The (10-12) surface of Er5Ge3N [P63/mcm] was studied in r²SCAN+rVV10, where its E_surf equals 1.59 J/m².
Within r²SCAN, a Cr3Mn3Ni16Si7(10-11) slab [R3m, #160] is found to have an E_surf of 2.07 J/m².
Within r²SCAN, a Zr5AgSn3(10-11) slab [P6_3/mcm, #193] is found to have an E_surf of 1.55 J/m².
Within r²SCAN, the (112) surface of Cu2BeSnSe4 [I-4] (remark: may be polar) is found to have an E_surf of 0.46 J/m².
Within r²SCAN, a Mn2VGa(100) slab [Fm-3m, #225] is found to have an E_surf of 1.77 J/m².
Within r²SCAN, a barium chlorate(110) slab [Fdd2, #43] is found to have an E_surf of 0.25 J/m².
a Zr2Ti2C3(101) slab [C2/m, #12] was studied in r²SCAN, where its E_surf equals 1.99 J/m².
a Pb4SnTeS4(10-17) slab [R3m, #160] was studied in r²SCAN+rVV10, where its E_surf equals 0.38 J/m².